When Hf3Nb2Ge3 in P6_3/mcm, No. 193 is calculated with r2SCAN meta-GGA, the shear modulus is 72 GPa and the Young's modulus is 187 GPa.
When Ca7Zn24GeO32 in P1, No. 1 (treated as non-magnetic) is calculated with B3LYP, the volume is 13.4 Å³/atom.
When the (001) surface of Y5CuTe4 in I4/m is calculated with RPBE, the adsorption energy of H by RPBE is -0.71 eV.
We ran r2SCAN meta-GGA on Zr5Al3 in I4/mcm, No. 140 and found that its computed band gap is 0.00 eV.
When ErSF in P4/nmm, No. 129 is calculated with r2SCAN meta-GGA, the bulk modulus is 121 GPa.
When Ga7AlO12 in P-1 is calculated with HSE06 hybrid DFT, the density is 5.67 g/cm³ and the energy above competing phases is 2 meV/atom.
When LiNb5O8 in P2_1/c, No. 14 is calculated with r2SCAN meta-GGA, the bulk modulus is 114 GPa.
When Tl4Nb4O13 in Pmma (element: Tl) is calculated with r²SCAN, with a core hole, the mean Tl 4f7/2 binding energy with a core hole is 116.89 eV and the range of the Tl 4f7/2 binding energies over the sites is 0.81 eV.